First-principles data

When NaZn<sub>3</sub>AlSe<sub>5</sub> [P2<sub>1</sub>2<sub>1</sub>2<sub>1</sub>] is calculated with r2SCAN+rVV10, the shear modulus is 27 GPa and the Young's modulus is 68 GPa.